Compound & Symmetry & System & Method & Lowest optical phonon at the zone centre (negative if imaginary) [cm⁻¹] \\
\hline
ordered Cd₀.₂₅Zn₀.₇₅S₀.₇₅Se₀.₂₅ & P3m1 & +4.5% biaxial strain in the (0001) plane, other dimensions held & PET-OMat-S (machine-learned potential) & 43.25 \\